{"formula": "pristine β-Ga2O3(010)", "case": "I atom (bonded to 2 Ga of the surface) of reacted SiH2I2 (split into SiH2 (on O) and 2 × I (on Ga)), coverage = 0.73/nm2", "xc": "HSE06 ΔSCF on r2SCAN+rVV10 geometries", "remark": "not checked against measurements; the surface is metastable, as it has a lower form; other products may be lower", "ΔBE(I 3d5/2) vs. I bonded to Si in SiH2I2(g) [eV]": -0.45}
{"formula": "alpha-Al2O3", "case": "F(O)–Cl(O) complex, energetically preferred configuration in each charge state", "xc": "DD-r2SCAN", "remark": "the pair may not be bound; not checked against measurements", "lowest of the three principal elastic dipole components, charge +2, Fermi level pinned to the VBM (positive = lattice dilation) [eV]": 13.6, "P2 (principal elastic dipole components ordered P1 ≤ P2 ≤ P3, positive = expansive), q = +2, EF = E_VBM [eV]": 19.5, "largest principal elastic dipole component, q = +2, Fermi level referenced to and set at the VBM (positive sign for lattice dilation) [eV]": 43.4}
{"formula": "γ-InSe:P (R3m) with 2% of Se replaced by P (3.4 × 10^20 cm^-3)", "case": "bulk layered crystal, periodic neutral dopants, site beside 3 In (lower half of its layer, along z), undoped r2SCAN+rVV10 lattice, site symmetry 3m, no SOC", "xc": "TASK on r2SCAN+rVV10 geometries", "remark": "not checked against measurements; another form is close in energy, and other methods may prefer it; the mass is rough, as the band is strongly mixed", "Fermi-surface band velocity as a fraction of the undoped band's, corrected for folding by the dopant superlattice": 0.96}
{"formula": "Be-Zr co-doped h-BN-like AlN (16.7% Be, 16.7% Zr of cation sites), constrained to be planar", "case": "fully relaxed Al32Be8Zr8N48 supercell, one special quasi-random structure", "xc": "r2SCAN+rVV10", "effective CN of N": 4.0, "d_mean(N), bond length [Å]": 1.937}
{"formula": "wurtzite GaN", "sg": "P63mc", "case": "Be on Ga's site next to interstitial F, charge -1, spin 1/2, about Cs symmetry, nucleus: N with 4 Ga at 1.92 to 1.97 Å, 2.64 Å from the atom with the most spin", "xc": "hybrid DFT (HSE06)", "isotropic part of the nitrogen-14 hyperfine tensor [MHz]": 17.4, "¹⁴N anisotropic hyperfine constant b (A∥ = a + 2b) [MHz]": 4.07, "¹⁴N quadrupole coupling constant e²qQ/h [MHz]": -0.44, "quadrupole asymmetry parameter": 0.51, "Voronoi atomic spin population ρ [electrons]": 0.074, "Ns↑ − Ns↓ in the atom's PAW sphere [electrons]": 0.007}
{"formula": "CH3OH* → CH3* + OH* step on p-cymene-precovered Ru(10-15) (0.6 cymene nm⁻²)", "case": "1.69 nm² cell, cymene: p-cymene", "xc": "harmonic transition-state theory on rev-vdW-DF2", "remark": "this method missed its lab check on clean surfaces' barriers; the search may have missed a lower arrangement of the layer", "log10(k1/s⁻¹), forward step, T = 200 °C": -1.3, "log10(k1/s⁻¹), forward step, T = 300 °C": 1.3, "log10(k1/s⁻¹), forward step, T = 400 °C": 3.2, "lg(k_rev/s⁻¹) at 300 °C, site-normalised, unit coverages": -11.7, "log10 of the unblocked reaction probability per gas-surface encounter at 300 °C (no blocking by the layer)": -7.3}
{"formula": "single Zn-for-B substitution adjacent to adsorbed atomic hydrogen in a monolayer of hexagonal BN in vacuum", "xc": "hybrid DFT (HSE06)", "remark": "depends on the cell's size; not checked against measurements", "pairing energy (neutral pair from neutral constituents, energy cost of separating the pair) [eV]": 4.34}
{"formula": "low-density a-InGaZnO4 model with ρ = 5.53 g·cm⁻³", "case": "O atom (of a hydroxyl; neighbours Ga at 1.90 Å (which has 5 O), Zn at 2.10 Å (4 O), Zn at 2.13 Å (4 O); H at 0.993 Å; 0.99 Å from the defect) at interstitial H (charge +1; as a hydroxyl; nearest metals Ga at 2.3 Å, Zn at 2.4 Å, Zn at 2.5 Å, Zn at 2.5 Å and Ga at 2.9 Å), convolved with a 1 eV broadening function, energies calibrated on the observed peak of ZnO", "xc": "LAK with a full core hole on r2SCAN geometries", "remark": "such values missed their lab check; a learned potential made the glass", "O K-edge onset energy (σ = 0.25 Mb) [eV]": 534.39, "centroid energy of the O K-edge absorption spectrum between 528 and 548 eV [eV]": 539.47, "O K-edge XAS peak position (only peak) [eV]": 537.5}
{"formula": "amorphous gallium zinc oxide with an atomic Ga:Zn ratio of 1:1", "case": "O atom (neighbours Ga at 1.94 Å (which has 4 O), Zn at 2.05 Å (4 O), Zn at 2.09 Å (5 O), Zn at 2.10 Å (5 O)), pristine, quenched model 1, 1 eV broadening, energies calibrated against the measured ZnO peak", "xc": "r2SCAN with half a core hole", "remark": "not checked against measurements; a learned potential made the glass", "absolute height of the 1st of 4 peaks in the oxygen K-edge absorption spectrum [Mb]": 1.06, "O K-edge absorption cross section at the 2nd of 4 peaks [Mb]": 0.97, "photoabsorption cross-section σ at the 3rd of 4 O K-edge peaks [Mb]": 0.75, "photoabsorption cross-section σ at O K-edge peak 4 of 4 [Mb]": 0.62}
{"formula": "oxidative attack of peracetic acid on the Si–Ge bond of Si(OH)3–Ge(GeH3)3 (a cluster mimicking SiGe) in aqueous medium", "case": "multistep oxidation in 1 M etchant with 3 extra explicit solvent waters", "xc": "r2SCAN-D4/SMD//B3LYP-D4", "remark": "this method missed its lab check", "Gibbs energy change ΔG for forming the prereaction complex from the separated reactants at 25 °C [kJ mol⁻¹]": 12.8, "G(TS1) − G(separated reactants) for Si–O bond formation with H transfer at 25 °C [kJ mol⁻¹]": 56.8, "free-energy difference at 25 °C (first intermediate, an adduct, minus separated reactants) [kJ mol⁻¹]": 47.0, "G(INT2, adduct) − G(separated reactants) at 25 °C [kJ mol⁻¹]": 30.5, "free-energy level of the third transition state relative to the separated reactants, Ge-O bond making with Si-Ge and O-O scission and H transfer, 25 °C [kJ mol⁻¹]": 28.7, "Gibbs free energy of the product complex relative to the separated reactants at 25 °C [kJ mol⁻¹]": -440.2}
{"formula": "amorphous In-Ga-Zn-O (In:Ga:Zn = 1:3:6)", "case": "Zn atom (bonded to 4 O; 3.48 Å from the defect) at interstitial H (charge -1; as a hydroxyl; nearest metals Zn at 2.4 Å, Ga at 2.4 Å, Ga at 2.6 Å, Ga at 2.8 Å and Zn at 3.1 Å)", "xc": "DFT (r2SCAN)", "remark": "such values missed their lab check; a learned potential made the glass; metals trap two of the electrons, and in HSE06 such forms are almost never as stable as charge +1", "C_Q(⁶⁷Zn) [MHz]": -19.4, "η (EFG)": 0.56}
{"formula": "monoclinic HfO2", "sg": "P2_1/c", "case": "Zr(Hf)–Sc(Hf) complex, charge +1, spin 1, about C1 symmetry, nucleus: O with 1 Sc at 2.16 Å and 2 Hf at 2.16 to 2.23 Å, with the most spin", "xc": "hybrid DFT (HSE06)", "a_iso(¹⁷O) [MHz]": -22.4, "A_dip(¹⁷O) (A∥ = A_iso + 2A_dip) [MHz]": -60.9, "e²qQ/h for ¹⁷O [MHz]": -14.5, "quadrupole asymmetry parameter": 0.10, "Voronoi atomic spin population ρ [electrons]": 0.821, "Ns↑ − Ns↓ in the atom's PAW sphere [electrons]": 0.012}
{"formula": "formation of cyclo[CH(CH3)CH2N(CH3)2SiO]* and H* from cyclo[CH(CH3)CH2N(CH3)2SiHO]* on the Ni(111) facet", "xc": "rev-vdW-DF2", "remark": "this method missed its lab check", "Ea from the adsorbed reactant [eV]": 0.01}
{"formula": "V_O + H near the Al2SiO5/GaN(0001) interface", "case": "a-Al2SiO5/GaN(0001) Ga-face, interface 1, 0.8 Å into the a-Al2SiO5", "xc": "HISS", "remark": "one site in one model; the passivant doesn't stay bonded at the defect; the same calculation in HSE06 missed its lab check", "(+3/+1) charge transition level above the VBM of GaN [eV]": 2.28}
{"formula": "TaN", "sg": "P-6m2", "case": "S migration by the interstitial mechanism, at rest S takes a site of N and pushes that atom out, in the slowest direction, along [001]", "xc": "r2SCAN+rVV10 + harmonic transition-state theory on rescaled r2SCAN geometries and vibrations", "remark": "not checked against measurements; the small cell strains the interstitial, raising its energy; the small cell strains the saddle, raising its energy; a lower path may have been missed; most of the impurity would be trapped at vacancies, so a measured diffusivity would be lower", "common logarithm of the diffusion constant in m² s⁻¹ at 100 °C": -90.9, "common logarithm of the diffusion constant in m² s⁻¹ at 400 °C": -53.5, "common logarithm of the diffusion constant in m² s⁻¹ at 800 °C": -36.2, "diffusion Ea (local Arrhenius slope, 400 °C) [eV]": 6.21, "base-10 logarithm of the Arrhenius prefactor for diffusion in m²/s at 400 °C": -7.0}
{"formula": "gaseous Al(OAc)2", "case": "name: bis(acetato)aluminium", "xc": "G0W0@ωB97X-D3(BJ)//ωB97X-D3(BJ)", "remark": "not checked against measurements", "ionization energy of occupied level 7, counted from the highest, degenerate levels grouped [eV]": 14.9, "ionization energy of occupied level 8, counted from the highest, degenerate levels grouped [eV]": 16.4, "ionization energy of occupied level 9, counted from the highest, degenerate levels grouped [eV]": 16.7, "ionization energy of occupied level 10, counted from the highest, degenerate levels grouped [eV]": 16.8, "ionization energy of occupied level 11, counted from the highest, degenerate levels grouped [eV]": 17.1, "ionization energy of occupied level 12, counted from the highest, degenerate levels grouped [eV]": 17.4}
{"formula": "zinc-blende GaP", "case": "Zn(Ga)–Si(Ga) complex, charge 0, atom: Si with 4 P at 2.26 to 2.29 Å, part of the defect", "xc": "PBEsol ΔSCF on r2SCAN geometries", "remark": "such values missed their lab check; one k-point can split like atoms by about 0.3 eV; the frozen core may make Si's shifts 10 to 20% too large", "Si 2p core-level binding energy shift relative to substitutional Si on the Ga site in charge state +1 [eV]": -0.33}
{"formula": "gas-phase protolytic ligand exchange SiCl(CH3)2(N(CH3)2) + HCl → SiCl2(CH3)(N(CH3)2) + CH4", "xc": "ωB97X-D3(BJ)", "internuclear separation of the reacting Si–C bond in the first reactant [Å]": 1.86, "BO_Mayer(Si–C) of the reacting bond in reactant 1": 1.16, "Hirshfeld stockholder charge of the first reactant's silicon atom [e]": 0.40, "second reactant's reacting H–Cl bond length [Å]": 1.28, "Mayer bond order of the reacting H-Cl bond in the second reactant": 0.99}
{"formula": "wurtzite ZnO with Ga on 12.5% of the cation sites and compensating vacancies on 6.25% of the cation sites", "case": "stress-free, one quasi-random Zn39Ga6O48 cell", "xc": "r2SCAN+rVV10", "remark": "this method missed its lab check", "in-plane optical dielectric constant (perpendicular to c)": 4.12, "high-frequency relative permittivity ε∞ along c": 4.18}
{"formula": "reaction (Cp)* → cyclo[CCHCHCHCH]* + H* on Al/Cu-terminated θ-CuAl2(101)", "xc": "RPBE//rev-vdW-DF2", "Ea from the adsorbed reactant [eV]": 1.38}
{"formula": "H-covered Si(001)-2×1, strained by +1.5% in its plane", "case": "neutral Pb atom on Si's site, surface cell area 2.44 nm²", "xc": "rev-vdW-DF2//r2SCAN+rVV10", "remark": "r2SCAN+rVV10 missed its lab check", "segregation energy from the ninth to the sixth atomic layer, negative if favourable [eV]": -0.02}
{"formula": "Ni adatom on Os(0001)", "xc": "RPBE", "remark": "the same calculation in r2SCAN+rVV10 missed its lab check on metal adatoms", "adatom adsorption energy, E_ads = E(slab+atom) − E(slab) − E(atom) [eV]": -3.977}
{"formula": "the reaction SiIN(C(CH3)(NCH3))(CH3)* → Me-amd* + SiI* on Co/Si-terminated CoSi2(110)", "case": "Me-amd: N,N'-dimethylacetamidinate", "xc": "harmonic transition-state theory on rev-vdW-DF2", "remark": "this method missed its lab check on barriers", "log10(k1/s⁻¹), forward step, T = 200 °C": 9.7, "log10(k1/s⁻¹), forward step, T = 300 °C": 10.3, "log10(k1/s⁻¹), forward step, T = 400 °C": 10.7, "lg(k_rev/s⁻¹) at 300 °C, site-normalised, unit coverages": 4.2}
{"formula": "SiCl4/PtSi(011) (b < a < c setting, Si-terminated) with 5.1 F/nm² preadsorbed", "case": "1.58 nm² surface supercell", "xc": "rev-vdW-DF2", "r_max(Cl–Si), adsorbate-internal bonds [Å]": 2.04}
{"formula": "otherwise H-covered Si(110)", "case": "band of the rock of SiH2 bonded to Cl and Ge (one mode per cell) at the reacting site after the step SiH2Cl2(g) → SiH2Cl* + Cl* (at two bonded surface atoms (bare Si and bare Ge)), 1.3 nm² cell", "xc": "DFT (PBEsol)", "remark": "not checked against measurements; the product may have lower forms", "absolute IR intensity A per cell (E-field perpendicular to the surface) [km/mol]": 1.0}
{"formula": "SiH3 adsorbed on the mixed cobalt/silicon-terminated (100) face of CoSi already covered with 4.3 PF3 species per square nanometer", "case": "1.17 nm² surface supercell", "xc": "r2SCAN+rVV10//rev-vdW-DF2", "remark": "the same calculation in rev-vdW-DF2 missed its lab check on clean surfaces; the slab's lower magnetic state isn't used", "formation energy w.r.t. SiH4(g) + H2(g) [eV]": -1.17, "shift in adsorption energy vs. the clean surface (positive if weaker) [eV]": 0.28}
{"formula": "zinc-blende SiGe", "case": "P(Si)–P(Ge) complex, an ordered alloy, charge +1, spin 1/2, about C3v symmetry, nucleus: Ge with 4 Si at 2.40 Å, 5.98 Å from the atom with the most spin, mean of 3 alike", "xc": "hybrid DFT (HSE06)", "Voronoi atomic spin population ρ [electrons]": 0.012, "Ns↑ − Ns↓ in the atom's PAW sphere [electrons]": 0.002, "local p-channel spin population (PAW-sphere projection) [electrons]": 0.004}
{"formula": "Ti(C6H6)2* dissociation into Ti(C6H6)* and C6H6* on the N/Ti-terminated TiN(100) surface", "xc": "RPBE//rev-vdW-DF2", "remark": "the path may rise further; only an estimate, as no saddle converged; the reactant is unbound in this method, so this means little", "Ea from the adsorbed reactant [eV]": 1.82}
{"formula": "amorphous In-Ga-Zn-O (In:Ga:Zn = 1:2:1)", "case": "without defects", "xc": "LAK ΔSCF on r2SCAN geometries", "remark": "such values missed their lab check; a learned potential made the glass", "sample-averaged shift in mean BE(O 1s) − BE(Ga 2p) from crystalline β-Ga2O3, 8 quenched samples [eV]": -0.22, "Δ⟨BE(O 1s) − BE(Ga 2p)⟩ vs. crystalline β-Ga2O3, lowest of 8 quenched samples [eV]": -0.27, "Δ(mean ΔBE O 1s − Ga 2p) vs crystalline β-Ga2O3, highest among 8 quenched samples [eV]": -0.16, "1-sigma scatter of the change in the average XPS binding energy difference O 1s − Ga 2p (8 quenched samples) [eV]": 0.04, "change in the mean O 1s − In 3d binding-energy difference relative to crystalline In2O3, mean over 8 quenched samples [eV]": 0.20, "Δ(mean ΔBE O 1s − In 3d) vs crystalline In2O3, lowest among 8 quenched samples [eV]": 0.07}
{"formula": "amorphous indium gallium oxide with an atomic In:Ga ratio of 1:2", "case": "In atom (neighbours O at 2.01, 2.05, 2.10, 2.20, 2.23 and 2.59 Å; nearest metal In at 3.07 Å), defect-free, melt-quenched sample 3", "xc": "LAK ΔSCF on r2SCAN geometries", "remark": "not checked against measurements; a learned potential made the glass", "core-electron binding energy shift ΔCEBE of In 3d from the In mean in the defect-free film [eV]": 0.04}
{"formula": "amorphous In-Ga-Zn oxide (In:Ga:Zn = 2:3:1)", "case": "O atom (neighbours In at 2.08 Å (which has 5 O), In at 2.08 Å (6 O), Zn at 2.15 Å (5 O), In at 2.50 Å (5 O); 3.76 Å from the defect) at an O vacancy (charge 0; the missing O was bonded to 3 In and 1 Ga; nearest metals In at 1.7 Å, In at 2.3 Å, Ga at 2.5 Å, Ga at 2.8 Å and In at 2.8 Å), 1 eV broadening, energy scale calibrated to ZnO's measured peak", "xc": "r2SCAN with a full core hole", "remark": "such values missed their lab check; a learned potential made the glass", "O K-edge onset energy (σ = 0.25 Mb) [eV]": 530.73, "centroid energy of the O K-edge absorption spectrum between 528 and 548 eV [eV]": 538.14, "O K-edge NEXAFS peak position (1st of 2) [eV]": 534.0, "E_peak (O K-edge XAS, 2nd of 2 peaks) [eV]": 539.0}
{"formula": "wurtzite BeO", "sg": "P63mc", "case": "interstitial Ta", "xc": "hybrid DFT (HSE06)", "remark": "a lower state may be missing; spin-orbit coupling matters here, and is left out; less sure for a partly filled d or f shell; the host's gap may be too narrow; the guest may have taken a host atom's site; this method missed its lab check", "trap level Et − Ev (3+/4+) [eV]": 2.76, "trap depth Ec − Et (3+/4+) [eV]": 6.80, "trap level Et − Ev (−/+) [eV]": 6.83, "trap depth Ec − Et (−/+) [eV]": 2.74}